DFT results

cubic O3Y2, fluorine–zirconium defect pair (F(O)–Zr(Y)), charge +1, spin 1/2, on the Y site with 6 O at a mean 2.28 Å, about C1 symmetry, nucleus: Y with 6 O at 2.24 to 2.33 Å, 3.62 Å from the atom with the most spin
functional: r²SCAN on HSE06 geometries
remark: hardly checked against measurements for such a metal; the isotropic part lacks core polarization
isotropic ⁸⁹Y hyperfine coupling a: -0.56 MHz
axial ⁸⁹Y hyperfine coupling b (A∥ = a + 2b): -1.59 MHz